{"compound": "bare Cu(111)", "system": "N atom (in C2H6N; bonded to 2 C, and to 2 Cu of the surface) of the adsorbed product of the step Ta(NMe2)5 → Ta(NMe2)4* + NMe2*, coverage 1.14 per nm²", "method": "r2SCAN ΔSCF on r2SCAN+rVV10 geometries", "remark": "not checked against measurements; the product may have lower forms", "initial-state part of the N 1s shift (relative to N bonded to 2 C and Ta in gaseous Ta(NMe2)5, a mean over 5 such atoms, after adding the adsorbate-free surface's work function) [eV]": 2.08}
{"compound": "SiO2-on-Si3N4 structure", "system": "N atom (bonded to 3 Si at 1.70 to 1.76 Å; 2.9 Å from the defect's centre; 6.2 Å into the amorphous Si3N4 from the other interface) at an N vacancy (charge 0; spin moment 1 μB; 6.2 Å into the amorphous Si3N4 from the interface) in a stack", "method": "PBEsol ΔSCF on HSE06 geometries", "remark": "atoms' shifts narrowly missed their lab check; one small model of the interface", "initial-state contribution to the N 1s core-level shift relative to the mean line position inside defect-free amorphous Si3N4 [eV]": -0.13, "final-state shift ΔEFS(N 1s) vs. the mean line inside a-Si3N4 without the defect [eV]": 0.03}
{"compound": "pristine anatase TiO2(101)", "system": "N atom (bonded to N and O) of intact adsorbed N2O, adsorption density 0.86 nm⁻²", "method": "r2SCAN ΔSCF on r2SCAN+rVV10 geometries", "remark": "not checked against measurements", "initial-state part of the N 1s shift (relative to N bonded to N and O in gaseous N2O) [eV]": 0.89}
{"compound": "NH/TiN(111) (1 ML, bulk-continuation N sites)", "system": "N atom (bonded to 2 H, and to Ti of the surface) of intact adsorbed NH2, adsorption density 1.08 nm⁻²", "method": "r2SCAN ΔSCF on r2SCAN+rVV10 geometries", "remark": "not checked against measurements; an idealized termination; at best metastable, as a reacted form is lower; a bond of the surface opens", "initial-state N 1s binding energy shift (vs. N bound to 3 H in gaseous NH3, work function of the adsorbate-free surface added) [eV]": -0.68}